DFT results

In-Ga-Zn oxide (amorphous, 4:1:1 metal atomic ratio), 19 O atoms (those within 4 Å of the defect) at an O vacancy with one H 3.2 Å away (charge -1; as H on metal; the missing O was bonded to 2 In, 1 Ga and 1 Zn; the metals nearest to the vacant site are Ga at 1.5 Å, In at 1.9 Å, In at 2.1 Å, Ga at 3.7 Å and In at 3.8 Å) | r2SCAN (remark: not checked against measurements; a learned potential made the glass; it may ionize in a larger cell; metals trap two of the electrons, and in HSE06 such forms are almost never as stable as charge +1; includes a lasting rearrangement of the glass; without the cell's charged background, about 0.2 eV higher per unit of positive charge) | mean initial-state O 1s binding-energy shift (relative to the same atoms without the defect): -0.05 eV
In-Ga-Zn oxide (amorphous, 3:1:1 metal atomic ratio), 98 O atoms, defect-free, melt-quenched sample 8 | r2SCAN (remark: not checked against measurements; a learned potential made the glass) | mean initial-state O 1s binding-energy shift (of the 8 bonded to 3 In and 1 Ga, relative to the mean of all): 0.28 eV | mean initial-state O 1s binding-energy shift (of the 9 bonded to 3 In and 1 Zn, relative to the mean of all): 0.23 eV | mean initial-state O 1s binding-energy shift (of the 10 bonded to 4 In, relative to the mean of all): 0.20 eV | mean initial-state O 1s binding-energy shift (of the 7 bonded to 1 In and 2 Ga, relative to the mean of all): -0.06 eV | mean initial-state O 1s binding-energy shift (of the 8 bonded to 1 In, 1 Ga and 1 Zn, relative to the mean of all): -0.18 eV
amorphous ternary oxide containing gallium and zinc in a mole ratio of 1 to 5, 12 O atoms (those within 4 Å of the defect) at an O vacancy (charge +2; the missing O was bonded to 4 Zn; nearest metals Zn at 2.1 Å, Zn at 2.6 Å, Zn at 2.7 Å, Zn at 2.8 Å and Zn at 3.4 Å) | r2SCAN (remark: not checked against measurements; a learned potential made the glass; without the cell's charged background, about 0.2 eV higher per unit of positive charge) | mean initial-state O 1s binding-energy shift (relative to the same atoms without the defect): 0.23 eV
In-Ga-Zn oxide (amorphous, 1:3:2 metal atomic ratio), 13 non-hydroxyl O atoms (those within 4 Å of the defect) at interstitial H (charge +1; as a hydroxyl; nearest metals Ga at 2.3 Å, Zn at 2.4 Å, Zn at 2.4 Å, Ga at 2.7 Å and Zn at 2.7 Å) | r2SCAN (remark: not checked against measurements; a learned potential made the glass; without the cell's charged background, about 0.2 eV higher per unit of positive charge) | mean initial-state O 1s binding-energy shift (relative to the same atoms without the defect): 0.05 eV
In-Ga-Zn oxide (amorphous, 1:2:1 metal atomic ratio), 11 O atoms (those within 4 Å of the defect) at an O vacancy (charge 0; the missing O was bonded to 1 In, 1 Ga and 1 Zn; nearest metals Ga at 1.6 Å, Zn at 1.8 Å, In at 2.5 Å, Zn at 3.2 Å and Ga at 3.3 Å) | r2SCAN (remark: not checked against measurements; a learned potential made the glass) | mean initial-state O 1s binding-energy shift (relative to the same atoms without the defect): 0.04 eV
amorphous ternary oxide containing indium and zinc in a mole ratio of 2 to 1, 14 O atoms (those within 4 Å of the defect) at interstitial H (charge -1; as H on metal; nearest metals In at 1.9 Å, In at 1.9 Å, In at 2.5 Å, In at 3.1 Å and In at 3.4 Å) | r2SCAN (remark: not checked against measurements; a learned potential made the glass; the structure isn't a minimum in HSE06; usually not the lowest form at this charge; includes a lasting rearrangement of the glass; without the cell's charged background, about 0.2 eV higher per unit of positive charge) | mean initial-state O 1s binding-energy shift (relative to the same atoms without the defect): -0.03 eV
In-Ga-Zn oxide (amorphous, 3:2:1 metal atomic ratio), 14 O atoms (those within 4 Å of the defect) at an O vacancy holding one H (charge -1; as H on metal; the missing O was bonded to 1 In, 1 Ga and 2 Zn; nearest metals Ga at 1.8 Å, Zn at 1.8 Å, In at 2.4 Å, Zn at 2.4 Å and Ga at 2.6 Å) | r2SCAN (remark: not checked against measurements; a learned potential made the glass; it may ionize in a larger cell; metals trap two of the electrons, and in HSE06 such forms are almost never as stable as charge +1; without the cell's charged background, about 0.2 eV higher per unit of positive charge) | mean initial-state O 1s binding-energy shift (relative to the same atoms without the defect): 0.00 eV
amorphous In-Ga-Zn oxide (In:Ga:Zn = 1:4:1), 14 non-hydroxyl O atoms (those within 4 Å of the defect) at interstitial H (charge +1; as a hydroxyl; nearest metals Zn at 2.4 Å, Ga at 2.6 Å, In at 2.7 Å, Ga at 2.9 Å and Ga at 3.3 Å) | r2SCAN (remark: not checked against measurements; a learned potential made the glass; without the cell's charged background, about 0.2 eV higher per unit of positive charge) | mean initial-state O 1s binding-energy shift (relative to the same atoms without the defect): 0.08 eV
amorphous In-Ga-Zn oxide (In:Ga:Zn = 1:3:6), 13 O atoms (those within 4 Å of the defect) at interstitial H (charge -1; as H on metal; nearest metals Zn at 1.6 Å, Zn at 1.8 Å, Zn at 2.6 Å, Ga at 2.9 Å and Ga at 3.4 Å) | r2SCAN (remark: not checked against measurements; a learned potential made the glass; usually not the lowest form at this charge; includes a lasting rearrangement of the glass; without the cell's charged background, about 0.2 eV higher per unit of positive charge) | mean initial-state O 1s binding-energy shift (relative to the same atoms without the defect): -0.08 eV
amorphous In-Ga-Zn oxide (In:Ga:Zn = 2:1:3), 11 O atoms (those within 4 Å of the defect) at an O vacancy (charge 0; the missing O was bonded to 3 In and 1 Zn; nearest metals In at 2.2 Å, In at 2.3 Å, Zn at 2.4 Å, Zn at 3.2 Å and Zn at 3.2 Å) | r2SCAN (remark: not checked against measurements; a learned potential made the glass; it may ionize in a larger cell; includes a lasting rearrangement of the glass) | mean initial-state O 1s binding-energy shift (relative to the same atoms without the defect): 0.10 eV
amorphous ternary oxide containing indium and zinc in a mole ratio of 1 to 5, 13 O atoms (those within 4 Å of the defect) at an O vacancy holding one H (charge -1; as H on metal; the missing O was bonded to 1 In and 3 Zn; nearest metals Zn at 1.6 Å, Zn at 1.9 Å, In at 2.1 Å, Zn at 2.5 Å and Zn at 3.1 Å) | r2SCAN (remark: not checked against measurements; a learned potential made the glass; it may ionize in a larger cell; metals trap two of the electrons, and in HSE06 such forms are almost never as stable as charge +1; without the cell's charged background, about 0.2 eV higher per unit of positive charge) | mean initial-state O 1s binding-energy shift (relative to the same atoms without the defect): -0.18 eV
amorphous ternary oxide containing indium and zinc in a mole ratio of 1 to 2, 12 O atoms (those within 4 Å of the defect) at interstitial H (charge -1; as H on metal; nearest metals Zn at 1.8 Å, In at 1.9 Å, In at 2.3 Å, Zn at 2.8 Å and Zn at 3.2 Å) | r2SCAN (remark: not checked against measurements; a learned potential made the glass; usually not the lowest form at this charge; includes a lasting rearrangement of the glass; without the cell's charged background, about 0.2 eV higher per unit of positive charge) | mean initial-state O 1s binding-energy shift (relative to the same atoms without the defect): -0.05 eV
amorphous In-Zn oxide (In:Zn = 1:1), 10 O atoms (those within 4 Å of the defect) at an O vacancy (charge 0; the missing O was bonded to 1 In and 2 Zn; nearest metals In at 1.2 Å, Zn at 1.8 Å, Zn at 1.8 Å, In at 3.4 Å and Zn at 3.5 Å) | r2SCAN (remark: not checked against measurements; a learned potential made the glass) | mean initial-state O 1s binding-energy shift (relative to the same atoms without the defect): 0.01 eV
InGaZnO4 (amorphous, quench rate = 3 K/ps), 17 non-hydroxyl O atoms (those within 4 Å of the defect) at an O vacancy holding two H (charge +2; as one H on metal and a hydroxyl; the missing O was bonded to 2 In and 2 Zn; nearest metals In at 2.1 Å, In at 2.1 Å, Zn at 2.2 Å, Zn at 2.5 Å and Ga at 3.4 Å) | r2SCAN (remark: not checked against measurements; a learned potential made the glass; without the cell's charged background, about 0.2 eV higher per unit of positive charge) | mean initial-state O 1s binding-energy shift (relative to the same atoms without the defect): 0.23 eV
amorphous Ga-Zn oxide (Ga:Zn = 2:1), 12 O atoms (those within 4 Å of the defect) at an O vacancy holding one H (charge +1; as H on metal; the missing O was bonded to 3 Ga; nearest metals Ga at 1.6 Å, Ga at 2.2 Å, Ga at 2.7 Å, Zn at 3.2 Å and Ga at 3.5 Å) | r2SCAN (remark: not checked against measurements; a learned potential made the glass; without the cell's charged background, about 0.2 eV higher per unit of positive charge) | mean initial-state O 1s binding-energy shift (relative to the same atoms without the defect): -0.08 eV
amorphous In-Ga oxide (In:Ga = 1:2), 15 O atoms (those within 4 Å of the defect) at an O vacancy holding one H (charge +1; as H on metal; the missing O was bonded to 1 In and 3 Ga; nearest metals Ga at 1.9 Å, Ga at 1.9 Å, Ga at 2.2 Å, In at 2.3 Å and Ga at 3.4 Å) | r2SCAN (remark: not checked against measurements; a learned potential made the glass; without the cell's charged background, about 0.2 eV higher per unit of positive charge) | mean initial-state O 1s binding-energy shift (relative to the same atoms without the defect): 0.29 eV
amorphous In-Ga-Zn oxide (In:Ga:Zn = 10:1:1), 10 O atoms (those within 4 Å of the defect) at an O vacancy (charge 0; the missing O was bonded to 3 In and 1 Ga; nearest metals Ga at 1.5 Å, In at 2.2 Å, In at 2.2 Å, In at 2.8 Å and In at 3.6 Å) | r2SCAN (remark: not checked against measurements; a learned potential made the glass; the structure isn't a minimum in HSE06; includes a lasting rearrangement of the glass) | mean initial-state O 1s binding-energy shift (relative to the same atoms without the defect): -0.04 eV
amorphous ternary oxide containing gallium and zinc in a mole ratio of 5 to 1, 12 O atoms (those within 4 Å of the defect) at interstitial H (charge -1; as H on metal; nearest metals Zn at 1.7 Å, Ga at 1.7 Å, Ga at 2.6 Å, Ga at 2.6 Å and Ga at 3.3 Å) | r2SCAN (remark: not checked against measurements; a learned potential made the glass; usually not the lowest form at this charge; without the cell's charged background, about 0.2 eV higher per unit of positive charge) | mean initial-state O 1s binding-energy shift (relative to the same atoms without the defect): -0.17 eV
amorphous In2O3, 11 non-hydroxyl O atoms (those within 4 Å of the defect) at interstitial H (charge +1; as a hydroxyl; nearest metals In at 2.4 Å, In at 2.7 Å, In at 2.8 Å, In at 2.9 Å and In at 3.7 Å) | r2SCAN (remark: not checked against measurements; a learned potential made the glass; without the cell's charged background, about 0.2 eV higher per unit of positive charge) | mean initial-state O 1s binding-energy shift (relative to the same atoms without the defect): 0.10 eV
In-Ga-Zn oxide (amorphous, 2:3:1 metal atomic ratio), 15 O atoms (those within 4 Å of the defect) at an O vacancy holding one H (charge +1; as H on metal; the missing O was bonded to 2 In and 2 Ga; nearest metals Ga at 1.9 Å, Ga at 2.4 Å, In at 2.4 Å, In at 2.8 Å and In at 3.4 Å) | r2SCAN (remark: not checked against measurements; a learned potential made the glass; without the cell's charged background, about 0.2 eV higher per unit of positive charge) | mean initial-state O 1s binding-energy shift (relative to the same atoms without the defect): 0.07 eV
amorphous Ga2O3, 16 O atoms (those within 4 Å of the defect) at an O vacancy holding one H (charge -1; as H on metal; the missing O was bonded to 3 Ga; nearest metals Ga at 1.4 Å, Ga at 1.7 Å, Ga at 2.1 Å, Ga at 3.1 Å and Ga at 3.5 Å) | r2SCAN (remark: not checked against measurements; a learned potential made the glass; metals trap two of the electrons; without the cell's charged background, about 0.2 eV higher per unit of positive charge) | mean initial-state O 1s binding-energy shift (relative to the same atoms without the defect): -0.20 eV
amorphous ternary oxide containing indium and gallium in a mole ratio of 1 to 5, 12 O atoms (those within 4 Å of the defect) at an O vacancy (charge +2; the missing O was bonded to 4 Ga; nearest metals Ga at 2.2 Å, Ga at 2.3 Å, Ga at 3.1 Å, Ga at 3.1 Å and Ga at 3.1 Å) | r2SCAN (remark: not checked against measurements; a learned potential made the glass; includes a lasting rearrangement of the glass; without the cell's charged background, about 0.2 eV higher per unit of positive charge) | mean initial-state O 1s binding-energy shift (relative to the same atoms without the defect): 0.05 eV
amorphous ternary oxide containing indium and gallium in a mole ratio of 3 to 1, 12 O atoms (those within 4 Å of the defect) at an O vacancy holding one H (charge +1; as H on metal; the missing O was bonded to 3 In and 1 Ga; nearest metals In at 2.0 Å, In at 2.4 Å, Ga at 2.5 Å, In at 2.6 Å and In at 2.8 Å) | r2SCAN (remark: not checked against measurements; a learned potential made the glass; includes a lasting rearrangement of the glass; without the cell's charged background, about 0.2 eV higher per unit of positive charge) | mean initial-state O 1s binding-energy shift (relative to the same atoms without the defect): 0.03 eV
amorphous In-Zn oxide (In:Zn = 5:1), 9 non-hydroxyl O atoms (those within 4 Å of the defect) at interstitial H (charge -1; as a hydroxyl; nearest metals In at 2.5 Å, In at 2.6 Å, In at 2.6 Å, In at 2.8 Å and In at 2.9 Å) | r2SCAN (remark: not checked against measurements; a learned potential made the glass; it may ionize in a larger cell; metals trap two of the electrons, and in HSE06 such forms are almost never as stable as charge +1; without the cell's charged background, about 0.2 eV higher per unit of positive charge) | mean initial-state O 1s binding-energy shift (relative to the same atoms without the defect): 0.05 eV